Simulation summary

r2SCAN on HSE06 geometries run on α-Al2O3 (R-3c), P atom occupying an Al lattice site (P_{Al}), charge -1, spin 1/2, about C3 symmetry, nucleus: Al with 6 O at 1.85 to 1.99 Å, 4.62 Å from the atom with the most spin, mean of 3 alike (remark: the isotropic part lacks core polarization) finished: isotropic ²⁷Al hyperfine coupling a = 2.47 MHz, axial ²⁷Al hyperfine coupling b (A∥ = a + 2b) = 0.38 MHz
rev-vdW-DF2 on r2SCAN+rVV10 geometries run on amorphous silicon oxycarbide with 9% C and no H (modelled as Si42C10O64), reaction Si-C + HF → Si-F + H-C of one molecule with one Si-C bond, at one 1.98 Å bond picked for a low product, with the attacked Si bonded to 3 O and 1 C, and the leaving C to 4 Si at angles of 108°, 108° and 120° to the bond (remark: not checked against measurements; the glass is a bond-switching model) finished: energy of the molecule beside the bond before it reacts (relative to the free gas and the empty glass) = -0.53 eV
DFT-r2SCAN run on amorphous In-Ga-O with In:Ga = 3:1, O atom (neighbours In at 2.13 Å (which has 6 O), In at 2.17 Å (5 O), In at 2.19 Å (5 O), In at 2.27 Å (6 O); 3.29 Å from the defect) at an O vacancy holding one H (charge 0; as H on metal; the missing O was bonded to 4 In; nearest metals In at 1.9 Å, In at 2.0 Å, In at 2.4 Å, In at 3.8 Å and In at 3.8 Å) (remark: a learned potential made the glass; it may ionize in a larger cell; this form is never the stable one in HSE06) finished: net s spin on the atom (in its PAW sphere) = 0.005 electrons, net p spin on the atom (in its PAW sphere) = 0.034 electrons
scalar-relativistic CCSD(T) run on magnesium–strontium neutral-atom pair in isolation, lowest electronic state found, relative to the separate atoms (remark: not checked against measurements; less sure, as one determinant describes the pair poorly) finished: interaction energy (2 Å apart) = 6.028 eV
r2SCAN+rVV10 run on isolated Mo adatom on 2 ML of pseudomorphic Co on Cu(100) (remark: not checked against measurements; functionals disagree on its spin; the added element's arrangement is assumed) finished: hopping diffusion barrier in the easiest direction = 0.387 eV, barrier for exchange with a surface atom = 0.930 eV
CCSD(T)//ωB97X-D3(BJ) run on PF3⁻ formation from IrCl(PF3) by gas-phase DEA with loss of neutral IrCl (remark: not checked against measurements) finished: thermochemical threshold energy at 0 K = 2.88 eV
PBE0-D3(BJ)//ωB97X-D3(BJ) run on gas-phase EI fragmentation pathway InF(OH)2 + e⁻ → In(OH)2 + F⁺ + 2e⁻ (remark: not checked against measurements) finished: thermochemical threshold energy at 0 K = 21.84 eV
r2SCAN-D4//PBE0-D3(BJ) run on the gas-phase reaction HfCl3Br → HfCl3 + Br (remark: not checked against measurements) finished: bond dissociation enthalpy at 298 K = 436.9 kJ/mol
ωB97M-V//ωB97X-D3(BJ) run on gas-phase dissociation Ir(acac)(CO)⁺ → Ir(acac) + CO⁺, acac: acetylacetonato (remark: not checked against measurements) finished: dissociation energy at 0 K = 9.78 eV
RPBE//rev-vdW-DF2 run on *CH2CHCHCCH2 → *CH2CCHCCH2 + *H over Mo(111) (remark: not checked against measurements) finished: reaction energy (each species adsorbed separately) = -0.25 eV
HSE06 on r2SCAN geometries run on amorphous Ga-Zn oxide (Ga:Zn = 5:1), O atom (bonded to 2 Ga and 1 Zn at 1.79 to 2.13 Å), defect-free, quenched sample 2 (remark: such values missed their lab check; a learned potential made the glass) finished: quadrupole coupling C_Q of ¹⁷O = -5.23 MHz
r2SCAN on r2SCAN+rVV10 geometries run on hydroxyl-covered β-Ga2O3(010) slab with 5.8 terminal and 5.8 bridging OH per nm² of surface, Hf atom (in Cl3Hf; bonded to 3 Cl, and to 3 O of the surface) of the adsorbed product of the step O-H* + HfCl4 → O-HfCl3* + HCl, coverage 0.73 per nm² (remark: the product may have lower forms) finished: Bader charge of Hf (ground state) = 2.54 e, Bader charge of Hf (with the core hole, counting its charge) = 2.60 e, adsorbate's gain of Bader electrons with the core hole (which overstates the charge transfer) = 0.41